Computed values

FeY3B7 (space group Cmcm) by r2SCAN + spin-orbit coupling -> orbital moments (spins along c, Fe) 0.004 μB, orbital moments (spins along b, Fe) 0.004 μB
Pt2Eu5 (space group C2/c) by r2SCAN meta-GGA -> magnetisation 1.96 T, spin polarisation at Fermi level 52 %
HfCu4Se4 (space group I-42m) by HSE06 hybrid DFT -> calculated band gap 2.44 eV
IrRh6Ti (space group Fm-3m) by r2SCAN meta-GGA -> mean Bader charge (Ti) 1.56 e, mean Bader charge (Rh) -0.23 e, mean Bader charge (Ir) -0.21 e
Pd6Gd3Sb5 (space group Pmmn) by r2SCAN meta-GGA -> net magnetic moment 0.51 μB per atom
LaPd8 (space group I4/mmm) by r2SCAN meta-GGA -> electrons per atom (filled shells, La 5d) 2.1, band centre from the Fermi level (filled shells, La 5d) -2.85 eV, electrons per atom (filled shells, La 4f) 0.3, band centre from the Fermi level (filled shells, La 4f) -2.00 eV, electrons per atom (filled shells, Pd 4d) 9.3, band centre from the Fermi level (filled shells, Pd 4d) -2.31 eV
Ir8ScLa3 (space group R3m) by r2SCAN meta-GGA -> states at the Fermi level per eV per atom of its element (La 5d) 0.27, states at the Fermi level per eV per atom of its element (La 4f) 0.027, states at the Fermi level per eV per atom of its element (Sc 3d) 0.24, states at the Fermi level per eV per atom of its element (Ir 5d) 0.41
BiSn4SbTe2 (space group P2/m) by r2SCAN+rVV10 -> width of hyperbolic range 0.00 eV, mean interband ε2 from 800 to 2500 nm 41